formula & space group & case & method & remark & result \\
\hline
WNb$_{3}$Si$_{8}$ & Immm, orthorhombic & - & r2SCAN+SOC & - & DOS within ~0.4 eV of E$_{F}$ 0.262 states/eV per atom \\
NiCo$_{4}$Si$_{10}$ & C2/m, monoclinic & Ga substituting for Si (site 4 of 5), 1-in-30 replacement & r2SCAN & - & DOS within ~0.4 eV of E$_{F}$ 0.281 states/eV per atom \\
NiCo$_{3}$Si$_{8}$ & C2/m, monoclinic & neutral Co monovacancy (site 1 of 2), 36-site supercell & PBEsol & - & DOS within ~0.4 eV of E$_{F}$ 0.246 states/eV per atom \\
C14 Fe$_{2}$Ti & - & Mn substituting for Ti, 8.33% Mn substitution & PBEsol & - & DOS within ~0.4 eV of E$_{F}$ 1.303 states/eV per atom; near-E$_{F}$ spin polarization -9.03 %; M$_{tot}$ per cell 19.79 μ_B; highest spin magnetic moment among all atomic sites 2.853 μ_B \\
MoSnSe$_{4}$ & P2$_{1}$/m, monoclinic & - & revPBE & - & DOS within ~0.4 eV of E$_{F}$ 0.348 states/eV per atom \\
WNbS$_{3}$Te & P3m1, trigonal & - & PBEsol & doubtful & DOS within ~0.4 eV of E$_{F}$ 0.481 states/eV per atom \\
GeIn$_{2}$Te$_{4}$ & R3m, rhombohedral & Br substituting for Te (next to 3 Ge and 3 In), 25% Br substitution & r2SCAN+rVV10 & - & DOS within ~0.4 eV of E$_{F}$ 0.305 states/eV per atom \\
HfNb2WO8 & Pmmm & - & r2SCAN & - & DOS within ~0.4 eV of E$_{F}$ 0.451 states/eV per atom \\
NiPtSi$_{2}$ & P4mm, tetragonal & Au substituting for Pt, 25% Au substitution & PBEsol & - & DOS within ~0.4 eV of E$_{F}$ 0.331 states/eV per atom \\
HfTiSi2 & P21/m & Al substituting for Si (next to 4 Hf, 2 Si and 3 Ti), 25% Al & revTPSS & - & DOS within ~0.4 eV of E$_{F}$ 0.443 states/eV per atom \\
Zr2CoNi3Si4 & C222 & - & r2SCAN & - & DOS within ~0.4 eV of E$_{F}$ 0.461 states/eV per atom; near-E$_{F}$ spin polarization 0.36 %; highest spin magnetic moment among all atomic sites 1.034 μ_B \\
Ta$_{3}$CN$_{2}$ & Cm, monoclinic & - & r2SCAN+SOC & - & DOS within ~0.4 eV of E$_{F}$ 0.212 states/eV per atom \\
TiMg$_{7}$ & P-6m2, hexagonal & Li substituting for Mg (site 1 of 3), 1-in-21 replacement & PBE & - & DOS within ~0.4 eV of E$_{F}$ 0.695 states/eV per atom; near-E$_{F}$ spin polarization 13.54 %; highest spin magnetic moment among all atomic sites 1.168 μ_B \\
pyrite-type nickel diarsenide & Pa-3, cubic & - & r2SCAN & - & DOS within ~0.4 eV of E$_{F}$ 0.265 states/eV per atom \\
Nb$_{4}$TaCN$_{4}$ & P3m1, trigonal & - & PBE & doubtful: the average over energy may be far from the value at the Fermi level itself, and can even change the other way & DOS within ~0.4 eV of E$_{F}$ 0.297 states/eV per atom \\
D022 VAl3 & I4/mmm & - & PBE & - & DOS within ~0.4 eV of E$_{F}$ 0.288 states/eV per atom \\
MoZrS$_{4}$ & P-6m2, hexagonal & Br substituting for S (next to 3 Mo), 1-in-16 replacement & LDA & doubtful & DOS within ~0.4 eV of E$_{F}$ 0.263 states/eV per atom \\
TaWS3Te & P3m1 & - & r2SCAN+rVV10 & doubtful & DOS within ~0.4 eV of E$_{F}$ 0.372 states/eV per atom \\
AlGa$_{2}$N$_{2}$P & P3m1, trigonal & - & PBE & - & DOS within ~0.4 eV of E$_{F}$ 0.064 states/eV per atom \\
CrSe (chromium(II) selenide) & P6$_{3}$/mmc, hexagonal & (11-20) face, 3.7 Å thick layer & PBE & not the ground state & DOS within ~0.4 eV of E$_{F}$ 0.830 states/eV per atom; near-E$_{F}$ spin polarization 37.62 %; highest spin magnetic moment among all atomic sites 3.529 μ_B \\
Mo (molybdenum) & - & - & PBEsol & - & DOS within ~0.4 eV of E$_{F}$ 0.641 states/eV per atom \\
MoWO$_{2}$S$_{2}$ & P-6m2, hexagonal & - & vdW-DF-C09 & - & DOS within ~0.4 eV of E$_{F}$ 0.146 states/eV per atom \\
Al$_{2}$Ga$_{2}$N$_{3}$P & Pmm2, orthorhombic & neutral N monovacancy (site 2 of 3), 32-site supercell & LDA & - & DOS within ~0.4 eV of E$_{F}$ 0.110 states/eV per atom \\
HfTiTe4 & P-3m1 & neutral Hf vacancy, 24-atom cell & r2SCAN+rVV10 & - & DOS within ~0.4 eV of E$_{F}$ 0.515 states/eV per atom \\
IrTi$_{3}$Si$_{4}$ & Pm, monoclinic & neutral Ti monovacancy (site 1 of 3), 32-site supercell & r2SCAN & - & DOS within ~0.4 eV of E$_{F}$ 0.500 states/eV per atom \\
AlNaSi & P4/nmm, tetragonal & - & LDA & - & DOS within ~0.4 eV of E$_{F}$ 0.157 states/eV per atom \\
HfTi$_{2}$CN$_{2}$ & P3m1, trigonal & W substituting for Hf, 1-in-4 replacement & PBEsol & - & DOS within ~0.4 eV of E$_{F}$ 0.362 states/eV per atom \\
ZnSiCS & - & sheet & PBE & - & DOS within ~0.4 eV of E$_{F}$ 0.218 states/eV per atom \\
GaCo$_{3}$HfTa & P-6m2, hexagonal & - & AM05 & - & DOS within ~0.4 eV of E$_{F}$ 1.121 states/eV per atom \\
CuPt-ordered Ga$_{2}$AsSb & - & - & PBE & - & DOS within ~0.4 eV of E$_{F}$ 0.029 states/eV per atom \\
B2 CdSr & - & - & PBE & - & DOS within ~0.4 eV of E$_{F}$ 0.754 states/eV per atom; direction-averaged Drude plasma frequency 4.774 eV; direction-averaged resistivity scaling figure of merit (ρ$_{0λ}$) 14.94 10⁻¹⁶ Ω m² \\
Ti$_{3}$HfSi$_{3}$Ge & Pm, monoclinic & Zr substituting for Ti (site 3 of 3), 1-in-12 replacement & PBE & - & DOS within ~0.4 eV of E$_{F}$ 0.402 states/eV per atom \\